{"formula": "InGaSSe", "case": "sheet", "xc": "HSE03", "calculated direct band gap [eV]": 2.019}
{"formula": "SnO", "sg": "Pmn21", "experimental value": "SnO (P4/nmm): bulk modulus 35 GPa", "xc": "r2SCAN+rVV10", "bulk modulus [GPa]": 22}